Experimentally, BaFCl (P4/nmm) has a refractive index of 1.64 (tetragonal, at 589 nm). Calculations on BaFCl [P4/nmm, tetragonal] with DFT-PBEsol yield a mean electronic dielectric constant ε∞ of 3.072, a n∞ (orientational average) of 1.753 and an extraordinary minus ordinary refractive index of -0.013.
Experiment gives Y2O3 (Ia-3) an electronic permittivity of 3.7 (square of refractive index) and a refractive index of 1.92 (at 589 nm). With DFT-PBEsol, we obtain for A-type Y2O3 [P-3m1, trigonal] a mean electronic dielectric constant ε∞ of 4.503, a n∞ (orientational average) of 2.122 and an extraordinary minus ordinary refractive index of -0.042.
Calculations on PtAs2 [C2/c, monoclinic] with DFT-PBEsol (remark: doubtful) yield a mean electronic dielectric constant ε∞ of 24.77 and a n∞ (orientational average) of 4.977.
Experimentally, MoSe2 (2H, P63/mmc) has an electronic permittivity of 17.1 (in the basal plane, infrared reflectivity). With PBE+D3(BJ), we obtain for 3R-MoSe2 a mean electronic dielectric constant ε∞ of 14.67.